Compound, Symmetry, Functional, Lowest ω_opt(Γ) (< 0 if imaginary) [cm⁻¹]
In2Ga2AlN5, I-4m2, PBEsol, 88.58